DFT results

A15 V3Pt (space group Pm-3n) | r2SCAN | net magnetic moment μ 0.00 Bohr magnetons per atom
CaPtGa2O5 (space group Pmmm) | r2SCAN | D_calc 6.44 g/cm³ | energy above the convex hull of competing phases 292 meV/atom | E_coh 4.82 eV/atom | density of states at the Fermi level 0.25 per eV per atom